Computed values

formula & symmetry & case & method & remark & conduction-band effective mass [m_0] \\
\hline
cubic ordered Hf$_{0.25}$Zr$_{0.75}$Se$_2$ & P-43m & - & DFT-PBEsol & - & 0.21 \\
monoclinic ordered In$_{0.25}$Al$_{0.75}$P$_{0.5}$As$_{0.5}$ & Pm & - & DFT-PBE & - & 0.34 \\
tetragonal Al2 Lu1 O6 Y1 & I-42m & in the LaLuAl$_2$O$_6$ lattice & DFT (LDA) & - & 0.70 \\
lead selenide & - & two-dimensional structure, biaxial strain ε$_∥$ = +1.2% & DFT-PBE & - & 0.13 \\
tetragonal Hf1 O2 Pb1 S1 & P4/mmm & - & DFT (r2SCAN) & - & 0.19 \\
trigonal ordered Cd$_{0.75}$Zn$_{0.25}$Se & P3m1 & -2.25% (0001) biaxial strain, out-of-plane dimension fixed & DFT-PBEsol & - & 0.07 \\
Sr2ZrSnO6 & Pmm2 & - & DFT-PBE & - & 0.31 \\
monoclinic As1 Li2 P1 S6 & Cm & +3% (100) biaxial strain, out-of-plane dimension fixed & DFT-PBE & - & 2.21 \\
tetragonal Ge2 O6 Sc1 Ta1 & P4/mmm & - & DFT-PBEsol & - & 0.25 \\
orthorhombic In2 N3 Y1 & Immm & - & DFT (LDA) & doubtful: the gap is so narrow that the bands may be inverted & 0.08 \\
tetragonal Br1 F1 Tl2 & P4/mmm & - & DFT-PBEsol & - & 0.40 \\
c-zirconium dioxide & - & - & DFT (r2SCAN) & - & 0.85 \\